First-principles data

| formula | symmetry | case | theory | remark | ΔE_sub [eV] |
|---|---|---|---|---|---|
| Au5Ag2In6Sb2 | P1, no. 1 | point defect Sn_In (site 4 of 6), on 1 of 12 sublattice sites | WC | doubtful: it includes the strain energy of another functional's geometry | 0.09 |